Q: What does DFT-HSE06 give for Co on the As site in diarsenic triselenide (C2/m) (4i Wyckoff site, 6 Se neighbours, mean distance 2.68 Å) (remark: this charge state isn't settled)?
A: The shortest Co–Se separation, defect charge 0 is 2.39 Å, the cobalt displacement from the lattice site in the 0 charge state is 0.18 Å, the shortest Co–Se separation, defect charge -1 is 2.56 Å, the cobalt displacement from the lattice site in the -1 charge state is 0.13 Å, the shortest Co–Se separation, defect charge -3 is 2.57 Å and the cobalt displacement from the lattice site in the -3 charge state is 0.26 Å.

Task: estimate the DFT-HSE06 result for Co on W's site beside a vacancy of Se in free-standing monolayer 2H-WSe2 (remark: such sites, shapes and spins missed their lab check).
Answer: distance from Co to the nearest Se atom, charge state q = -1 2.25 Å, Q$_{B}$(Co) at q = -1 0.34 e, M$_{tot}$ (spin only, q = -2) 1 Bohr magnetons, distance from Co to the nearest Se atom, charge state q = -2 2.24 Å and Q$_{B}$(Co) at q = -2 0.35 e